Calculated properties

β-Ga2O3 (C2/m), Mo on Ga's site, charge +1, spin 1, on the Ga site with 6 O at a mean 2.00 Å, about C1 symmetry, nucleus: Ga with 4 O at 1.82 to 1.87 Å, 3.4 Å from the atom with the most spin; DD-PBE0 on HSE06 geometries (remark: the isotropic part lacks core polarization); isotropic ⁶⁹Ga hyperfine coupling a: 24.6 MHz; axial ⁶⁹Ga hyperfine coupling b (A∥ = a + 2b): 1.59 MHz
the gas-phase dissociative electron attachment e⁻ + Te(CF3)2 → Te(CF3)⁻ + CF3; CCSD(T)//ωB97X-D3(BJ) (remark: not checked against measurements); thermochemical threshold energy at 0 K: -0.49 eV
clean (111)-oriented copper surface, one impact of a neutral 50 eV Ar atom, incident at 55° from the normal, on a line that passes 1.26 Å from Cu at the top and 0.38 Å from Cu at the top, slab at 0 K, depths below the host's highest atom, negative above it; r²SCAN molecular dynamics (remark: one trajectory, not a mean); gain in potential energy (at 0.8 fs): -0.03 eV; gain in potential energy (at 5 fs): -0.03 eV; gain in potential energy (at 9.2 fs): 0.01 eV; gain in potential energy (at 13.4 fs): 0.13 eV; gain in potential energy (at 17.6 fs): 0.47 eV; gain in potential energy (at 21.8 fs): 1.35 eV
cyclo[CH2CH2CH2CHCHCH](ads) on Rh(100); r²SCAN+rVV10//rev-vdW-DF2 (remark: the same calculation in rev-vdW-DF2 missed its lab check); formation energy (against CH4(g) and H2(g)): 4.11 eV
an S vacancy with added F near the interface of amorphous Al2O3 on monolayer MoS2, 1.5 Å into the monolayer MoS2 from interface 1; r²SCAN+rVV10 (remark: one site in one model; a broken-symmetry spin state; includes a wider rearrangement of the stack; not checked against measurements); binding energy (positive if bound) relative to interstitial F 1.8 Å into the amorphous Al2O3 (Fermi level at the CBM of monolayer MoS2): -0.39 eV
adsorbed CO2 on clean InP(110), coverage 0.68 per nm², intact; RPBE-D3//r²SCAN+rVV10 (remark: the same calculation in r2SCAN+rVV10 missed its lab check); adsorption energy (negative if bound): -0.26 eV
TiAl (P4/mmm), L10 structure, in tension along [110], other stresses relaxed; PBEsol (remark: the same calculation in r2SCAN missed its lab check; in r2SCAN an instability sets in before the peak); ideal tensile strength (first peak of the true stress): 10.5 GPa
aluminium nitride, Li-Hf pair (Li_Al–Hf_Al), charge +1, spin 1, about Cs symmetry, nucleus: Al with 4 N at 1.87 to 1.89 Å, 1.89 Å from the atom with the most spin, mean of 2 alike, the lower in isotropic coupling's size of 2 such; r²SCAN on HSE06 geometries (remark: the isotropic part lacks core polarization); isotropic ²⁷Al hyperfine coupling a: -13.7 MHz; axial ²⁷Al hyperfine coupling b (A∥ = a + 2b): 0.46 MHz
AlOs (Pm-3m, No. 221), Ti substituting for Os; PBEsol on r²SCAN geometries (remark: not checked against measurements); solution energy (against bulk Ti and bulk Os): -0.21 eV
bare (110)-oriented niobium surface, ordered monolayer of the thiol C18H38S (R-SH → RS* + ½ H2, R = octadecyl), 4.34 molecules per nm², 1 per cell; optB88-vdW on rev-vdW-DF2 geometries (remark: not checked against measurements); reaction energy per molecule (from the uncoated surface and the gas, negative if favourable): -4.72 eV
monoclinic zirconium oxide (P21/c, No. 14), Ir substituting for Zr, net spin 4 μB at charge +3 and 3 μB at charge +2; HSE06 (remark: the spin is unsure; from an extrapolated curve; such values missed their lab check); relaxation energy (charge +3, from the geometry of charge +2): 1.02 eV; Huang Rhys factor (charge +3, from the geometry of charge +2): 26
ordered Hf0.5Zr0.5O2 (Pc, No. 7), La-C pair (La_Zr–C_O), polar orthorhombic phase, Hf and Zr in alternate (001) planes, charge -1, on the O site with 2 Hf at 2.13 to 2.25 Å and 2 Zr at 2.13 to 2.26 Å, atom: Zr with 6 O at 2.04 to 2.30 Å and 1 C at 2.13 Å, 2.1 Å from the defect; PBEsol ΔSCF on r²SCAN geometries (remark: such values missed their lab check, which had only other elements); core-level Zr 3d binding-energy shift (relative to the perfect crystal): -1.12 eV